| compound | space group | case | theory | δIS (Sn, rel. to CaSnO3 or SnO2) [mm/s] | Sn Mössbauer ΔEQ [mm/s] | main component Vzz of the EFG tensor at Sn [×10²¹ V/m²] | EFG asymmetry parameter η at the Sn site |
|---|---|---|---|---|---|---|---|
| Y3RuAl3Sn2 | P-62m | 119Sn Mössbauer spectrum | r2SCAN | 1.78 | 1.03 | -12.5 | 0.00 |
| KSnPS4 | P21/c | 119Sn Mössbauer spectrum | r2SCAN | 3.73 | 0.66 | -7.92 | 0.23 |
| YMg2Pd4Sn | No. 166 | 119Sn Mössbauer effect | r2SCAN | 1.39 | 0.36 | -4.35 | 0.00 |
| Mg2Au3Sn | No. 123 | 119Sn Mössbauer effect | r2SCAN | 2.64 | 0.73 | -8.82 | 0.00 |
| Pd2SnGe | No. 31 | 119Sn Mössbauer effect | r2SCAN | 1.97 | 0.97 | -11.7 | 0.02 |
| HfSn2 | No. 70 | 119Sn Mössbauer effect | r2SCAN | 1.99 | 1.39 | -15.9 | 0.58 |
| Nb2PdSn | No. 71 | 119Sn Mössbauer effect | r2SCAN | 1.44 | 1.04 | -12.5 | 0.19 |
| Sr2Au4Al3Sn | No. 115 | 119Sn Mössbauer effect | r2SCAN | 1.82 | 0.67 | -8.04 | 0.00 |
| Ba4SnTe5 | No. 79 | 119Sn Mössbauer effect | r2SCAN+rVV10 | 3.67 | 0.90 | -10.8 | 0.00 |
| InGa9Sn2 | No. 123 | 119Sn Mössbauer effect | r2SCAN | 2.64 | -0.11 | 1.31 | 0.00 |
| Ba2SnGe | No. 38 | 119Sn Mössbauer effect | r2SCAN | 1.99 | 1.81 | -20.1 | 0.73 |
| La2Ru2Sn | No. 15 | 119Sn Mössbauer effect | r2SCAN | 1.72 | 0.78 | -9.44 | 0.11 |